PET-MAD-S 1.6 (machine-learned potential) gives ordered Zr0.5Ti0.5Si2 (Amm2, No. 38) (+0.5% biaxial strain parallel to (001)) an energy relative to the unstrained structure of 0.712 meV per atom and an average in-plane stress (tensile positive) of 1.463 GPa. PET-OMat-S (machine-learned potential) gives Co4HfZrSi4 (C2/m, No. 12) (-1.6% biaxial strain parallel to (001)) an energy relative to the unstrained structure of 7.131 meV per atom and an average in-plane stress (tensile positive) of -5.440 GPa. CHGNet 0.3.0 (machine-learned potential) predicts that MgSi2 (R-3m, No. 166) (under uniaxial strain of +1.6% in the [0001] direction) has an energy relative to the unstrained structure of 0.773 meV per atom and a uniaxial normal stress (compression negative) of 0.785 GPa. GGA-PBEsol gives In6P5As (Pm, No. 6) (+3% (001) biaxial strain, out-of-plane dimension fixed) an energy relative to the unstrained structure of 20.82 meV per atom and an average in-plane stress (tensile positive) of 3.966 GPa. GFN1-xTB (tight binding) predicts that hexagonal gallium phosphide (+0.8% biaxial strain parallel to (10-10)) has an energy relative to the unstrained structure of 1.257 meV per atom and an average in-plane stress (tensile positive) of 1.114 GPa. r²SCAN gives GeSi2O6 (C2, No. 5) (under uniaxial strain of +3% in the [100] direction) an energy relative to the unstrained structure of 2.348 meV per atom and a uniaxial normal stress (compression negative) of 1.951 GPa. PET-MAD-S 1.6 (machine-learned potential) predicts that ordered Sc0.8In0.2N (R-3m, No. 166) (+1.5% biaxial strain parallel to (10-10)) has an energy relative to the unstrained structure of 7.099 meV per atom and an average in-plane stress (tensile positive) of 6.327 GPa. SevenNet-0 (machine-learned potential) gives BaTiO2S (Pm, No. 6) (under uniaxial strain of -2.4% in the [010] direction) an energy relative to the unstrained structure of 2.869 meV per atom and a uniaxial normal stress (compression negative) of -2.107 GPa. PBE+D4 predicts that InGa3AlSb5 (Imm2, No. 44) (+2.4% biaxial strain parallel to (001)) (remark: doubtful) has an energy relative to the unstrained structure of 7.281 meV per atom. r²SCAN gives PbCd5S2Se4 (Cm, No. 8) (uniaxial [010] strain of +1.5%, laterally clamped) an energy relative to the unstrained structure of 1.139 meV per atom and a uniaxial normal stress (compression negative) of 1.047 GPa. PET-OMat-S (machine-learned potential) gives Cu2Cd3P10 (R3m) (+0.5% uniaxial strain along [1-100]) an energy relative to the unstrained structure of 0.191 meV per atom and a uniaxial normal stress (compression negative) of 0.595 GPa. MACE-MPA-0 (machine-learned potential) gives TaNb6N7 (P-6m2, No. 187) (+2.4% biaxial strain parallel to (0001)) an energy relative to the unstrained structure of 29.51 meV per atom and an average in-plane stress (tensile positive) of 17.46 GPa. Stillinger-Weber (force field) gives Zn3STe2 (Cm, No. 8) (-3% biaxial strain parallel to (010)) an energy relative to the unstrained structure of 20.66 meV per atom and an average in-plane stress (tensile positive) of -4.456 GPa. PBE+D3(BJ) gives Cd2SSe (P3m1) (-1.2% biaxial strain in the (0001) plane) an energy relative to the unstrained structure of 2.712 meV per atom and an average in-plane stress (tensile positive) of -1.005 GPa. PET-OMAD-S (machine-learned potential) gives W4Mo2Ir3Ag3 (Pm) (-3% biaxial strain in the (001) plane, other dimensions held) an energy relative to the unstrained structure of 59.64 meV per atom and an average in-plane stress (tensile positive) of -22.59 GPa. MACE-MPA-0 (machine-learned potential) gives w-boron arsenide (+1.2% biaxial strain parallel to (0001)) an energy relative to the unstrained structure of 4.305 meV per atom and an average in-plane stress (tensile positive) of 4.030 GPa.